r2SCAN meta-GGA gives CsNiHfS3 (P-1) a Cs 5p PDOS per atom integrated over occupied states of 6.0, a DOS-weighted average of E − E_VBM over occupied Cs 5p states of -9.14 eV, a Ni 3d PDOS per atom integrated over occupied states of 8.7, a DOS-weighted average of E − E_VBM over occupied Ni 3d states of -1.92 eV, a Hf 5d PDOS per atom integrated over occupied states of 2.7 and a S 3p PDOS per atom integrated over occupied states of 4.8.

r2SCAN+rVV10 gives BaPdSb₃ (Cmcm, No. 63) a Ba 5p PDOS per atom integrated over occupied states of 6.0, a centre of gravity of the occupied Ba 5p states with respect to the Fermi energy of -14.06 eV, a Pd 4d PDOS per atom integrated over occupied states of 9.4, a centre of gravity of the occupied Pd 4d states with respect to the Fermi energy of -3.42 eV, a Sb 5s PDOS per atom integrated over occupied states of 1.8 and a centre of gravity of the occupied Sb 5s states with respect to the Fermi energy of -9.35 eV.

r2SCAN meta-GGA predicts that Mg₃RhZn₈ (R3m, No. 160) has a Rh 4d PDOS per atom integrated over occupied states of 8.8, a centre of gravity of the occupied Rh 4d states with respect to the Fermi energy of -2.09 eV, a Zn 3d PDOS per atom integrated over occupied states of 10 and a centre of gravity of the occupied Zn 3d states with respect to the Fermi energy of -8.02 eV.

r2SCAN meta-GGA predicts that CaCu6Ge2 (P4/mmm) has a Cu 3d PDOS per atom integrated over occupied states of 9.8, a centre of gravity of the occupied Cu 3d states with respect to the Fermi energy of -3.13 eV, a Ge 4s PDOS per atom integrated over occupied states of 1.5, a centre of gravity of the occupied Ge 4s states with respect to the Fermi energy of -9.06 eV, a Ge 4p PDOS per atom integrated over occupied states of 3.6 and a centre of gravity of the occupied Ge 4p states with respect to the Fermi energy of -3.28 eV.

r2SCAN+rVV10 gives Ba₅P₂O₂ (Ima2, No. 46) a Ba 5p PDOS per atom integrated over occupied states of 5.9, a DOS-weighted average of E − E_VBM over occupied Ba 5p states of -12.70 eV, a P 3p PDOS per atom integrated over occupied states of 4.8, a DOS-weighted average of E − E_VBM over occupied P 3p states of -0.69 eV, an O 2p PDOS per atom integrated over occupied states of 5.3 and a DOS-weighted average of E − E_VBM over occupied O 2p states of -2.47 eV.

r2SCAN meta-GGA predicts that ZrRh₂Ag (P4/mmm, No. 123) has a Zr 4d PDOS per atom integrated over occupied states of 2.9, a centre of gravity of the occupied Zr 4d states with respect to the Fermi energy of -2.70 eV, a Rh 4d PDOS per atom integrated over occupied states of 8.4, a centre of gravity of the occupied Rh 4d states with respect to the Fermi energy of -2.05 eV, an Ag 4d PDOS per atom integrated over occupied states of 9.7 and a centre of gravity of the occupied Ag 4d states with respect to the Fermi energy of -4.97 eV.

r2SCAN meta-GGA gives Rh₄PdPt₄ (I4/mmm, No. 139) a Rh 4d PDOS per atom integrated over occupied states of 8.1, a centre of gravity of the occupied Rh 4d states with respect to the Fermi energy of -2.77 eV, a Pd 4d PDOS per atom integrated over occupied states of 9.2, a centre of gravity of the occupied Pd 4d states with respect to the Fermi energy of -3.21 eV, a Pt 5d PDOS per atom integrated over occupied states of 8.9 and a centre of gravity of the occupied Pt 5d states with respect to the Fermi energy of -3.56 eV.

r2SCAN+rVV10 gives LaMnSb2 (P4/nmm) a Sb 5s PDOS per atom integrated over occupied states of 1.6, a centre of gravity of the occupied Sb 5s states with respect to the Fermi energy of -9.60 eV, a Sb 5p PDOS per atom integrated over occupied states of 3.6 and a centre of gravity of the occupied Sb 5p states with respect to the Fermi energy of -2.96 eV.

r2SCAN+rVV10 gives RbLiNpSe3 (Cmcm) a Rb 4p PDOS per atom integrated over occupied states of 6.0, a DOS-weighted average of E − E_VBM over occupied Rb 4p states of -10.39 eV, a Np 6d PDOS per atom integrated over occupied states of 2.3, a Np 5f PDOS per atom integrated over occupied states of 3.9, a DOS-weighted average of E − E_VBM over occupied Np 5f states of -0.81 eV and a Se 4p PDOS per atom integrated over occupied states of 4.7.

r2SCAN meta-GGA gives Ba₂Cd(BO₃)₂ (C2/m, No. 12) a Ba 5p PDOS per atom integrated over occupied states of 5.9, a DOS-weighted average of E − E_VBM over occupied Ba 5p states of -10.60 eV, a Cd 4d PDOS per atom integrated over occupied states of 9.9, a DOS-weighted average of E − E_VBM over occupied Cd 4d states of -6.51 eV, a B 2p PDOS per atom integrated over occupied states of 1.1 and a DOS-weighted average of E − E_VBM over occupied B 2p states of -3.97 eV.

r2SCAN meta-GGA predicts that CeEuAgSi₃ (Fmmm, No. 69) has a Ce 5d PDOS per atom integrated over occupied states of 2.3, a centre of gravity of the occupied Ce 5d states with respect to the Fermi energy of -2.49 eV, a Ce 4f PDOS per atom integrated over occupied states of 1.1, a centre of gravity of the occupied Ce 4f states with respect to the Fermi energy of -0.41 eV, a Eu 5d PDOS per atom integrated over occupied states of 1.8 and a centre of gravity of the occupied Eu 5d states with respect to the Fermi energy of -2.88 eV.

r2SCAN meta-GGA predicts that La₂IrAgGa (P2₁/m, No. 11) has a La 5d PDOS per atom integrated over occupied states of 2.1, a centre of gravity of the occupied La 5d states with respect to the Fermi energy of -2.25 eV, a La 4f PDOS per atom integrated over occupied states of 0.2, a centre of gravity of the occupied La 4f states with respect to the Fermi energy of -1.91 eV, an Ir 5d PDOS per atom integrated over occupied states of 8.0 and a centre of gravity of the occupied Ir 5d states with respect to the Fermi energy of -2.69 eV.

r2SCAN meta-GGA gives Ba3Co4Ga4 (I-42m) a Ga 4p PDOS per atom integrated over occupied states of 2.7 and a centre of gravity of the occupied Ga 4p states with respect to the Fermi energy of -1.88 eV.

r2SCAN meta-GGA predicts that PtCuAl₄ (P4/mmm, No. 123) has a Pt 5d PDOS per atom integrated over occupied states of 9.1, a centre of gravity of the occupied Pt 5d states with respect to the Fermi energy of -4.49 eV, a Cu 3d PDOS per atom integrated over occupied states of 9.7, a centre of gravity of the occupied Cu 3d states with respect to the Fermi energy of -4.09 eV, an Al 3p PDOS per atom integrated over occupied states of 2.1 and a centre of gravity of the occupied Al 3p states with respect to the Fermi energy of -3.64 eV.

r2SCAN meta-GGA predicts that K₂SnCl₄·H₂O (Pnma, No. 62) has a K 3p PDOS per atom integrated over occupied states of 6.0, a DOS-weighted average of E − E_VBM over occupied K 3p states of -12.07 eV, a Sn 5s PDOS per atom integrated over occupied states of 1.9, a DOS-weighted average of E − E_VBM over occupied Sn 5s states of -4.12 eV, a Sn 5p PDOS per atom integrated over occupied states of 1.2 and a DOS-weighted average of E − E_VBM over occupied Sn 5p states of -2.57 eV.

r2SCAN+rVV10 gives KBeInCl₄ (P2₁/m, No. 11) a K 3p PDOS per atom integrated over occupied states of 6.0, a DOS-weighted average of E − E_VBM over occupied K 3p states of -12.34 eV, an In 5s PDOS per atom integrated over occupied states of 1.9, a DOS-weighted average of E − E_VBM over occupied In 5s states of -1.61 eV, an In 5p PDOS per atom integrated over occupied states of 0.7 and a Cl 3p PDOS per atom integrated over occupied states of 5.5.